Simulation summary

When MgSO4 (Cmcm) is calculated with MN15-L, the calculated band-gap energy is 6.8 eV.

We ran DFT (LDA) on Hf2WPd (P4/mmm) (+1.5% strain applied along the [110] axis) and found that its calculated band-gap energy is 0.0 eV.

When KGaTe2 (I-42d) is calculated with DFT (PBEsol), the calculated band-gap energy is 1.3 eV.

We ran PBEsol+DMFT on AlGaV2O8 (C2/m) and found that its calculated band-gap energy is 3.8 eV.

We ran evGW0@r²SCAN on Al2SnSe (I-42d) (+3% biaxial strain in the (110) plane, other dimensions held) and found that its calculated band-gap energy is 1.4 eV.

When Hf2V3Cu (R-3m) (at the lattice parameters of Hf2V3Pt) is calculated with vdW-DF-C09, the calculated band-gap energy is 0.0 eV.

When Hg2SnPbAs4 (I-42m) (on the lattice of Hg2SnGeAs4) is calculated with r²SCAN+SOC, the calculated band-gap energy is 0.0 eV.

We ran DFT (r2SCAN) on ScInAl2N4 (Cm) and found that its calculated band-gap energy is 2.6 eV.

When Pt5Pd (Cmmm) (+1.5% shear strain between [001] and [100]) is calculated with MS0, the calculated band-gap energy is 0.0 eV.

When 2H-WS2 (P63/mmc) (+2% uniaxial strain along [1-100], other dimensions held) is calculated with optB88-vdW, the calculated band-gap energy is 1.0 eV. When unstrained WS2 (P63/mmc) is measured, the band gap is 1.35 eV (indirect).

When Rb2Na4Ag2SO3 (Pm) is calculated with PBE0+SOC, the calculated band-gap energy is 3.4 eV.

We ran r²SCAN+SOC on Ti2TaW5 (C2/m) (biaxially strained by +4.5% in the (001) plane) and found that its calculated band-gap energy is 0.0 eV.

When CaRu2GeAs (I4mm) (at the lattice parameters of SrRu2GeAs) is calculated with hybrid DFT (HSE06), the calculated band-gap energy is 0.0 eV.

When Zr2MoAg (P4/mmm) is calculated with HISS, the calculated band-gap energy is 0.0 eV.

When MgZr3N (Pmmm) (under an applied pressure of 12 GPa) is calculated with DFT (LDA), the calculated band-gap energy is 0.0 eV.

We ran hybrid DFT (HSE06) on In2Ga2P3Sb (R3m) (remark: doubtful) and found that its calculated band-gap energy is 0.3 eV.